First-principles data

Formula & Symmetry & Method & Density of states at the Fermi energy [per eV per atom] \\
\hline
orthorhombic FeTi2 & Cmcm, no. 63 & r2SCAN meta-GGA & 0.71 \\
hexagonal VTe2 & P-6m2, no. 187 & r2SCAN+rVV10 & 0.19 \\
tetragonal AuAg3Pd4 & I4/mmm, no. 139 & r2SCAN meta-GGA & 0.42 \\
BaSn2Ge2 & I4/mmm & r2SCAN meta-GGA & 0.35 \\
MgTi2Pt2 & P4/mbm & r2SCAN meta-GGA & 0.46 \\
hexagonal SnGe & P63mc, no. 186 & r2SCAN meta-GGA & 0.010 \\
tetragonal ZnHf2Sc & I4/mmm, no. 139 & r2SCAN meta-GGA & 0.81 \\
orthorhombic Cu2Ca3Ge3 & Cmcm, no. 63 & r2SCAN meta-GGA & 0.37 \\
MoPd2Pt3 & Cmmm & r2SCAN meta-GGA & 0.77 \\
orthorhombic AuPt2Mg8 & Immm, no. 71 & r2SCAN meta-GGA & 0.32 \\
orthorhombic BiIn5 & Cmmm, no. 65 & r2SCAN meta-GGA & 0.43 \\
tetragonal Zn4CuY5 & P4/mmm, no. 123 & r2SCAN meta-GGA & 0.87 \\
tetragonal AuCu2Y5 & I4/mcm, no. 140 & r2SCAN meta-GGA & 1.05 \\
rhombohedral Pt2IrSc4 & R-3m, no. 166 & r2SCAN meta-GGA & 0.37 \\
monoclinic RhCo8Fe2 & C2/m, no. 12 & r2SCAN meta-GGA & 0.72 \\
monoclinic La6SbS5 & C2/m, no. 12 & r2SCAN+rVV10 & 0.49 \\